Compound; Case; Functional; Remark; Energy of the transition state relative to the neutral site alone and HCl in the gas [eV]
regular Si-N bond near the interface of nitrided SiO2 on the polar faces of 4H-SiC; 0.3 Å into the amorphous SiO2 from interface 1, the Si face, (0001), of 4H-SiC against nitrided SiO2, total charge 0, reaction: among the atoms of Si-N + HCl, a step that breaks Si-C and Cl-H and forms Si-Cl, Si-C and N-H; HISS; "one path at one site in one model; a more direct path may be much lower; more than one step, with one saddle converged; not checked against measurements"; 2.29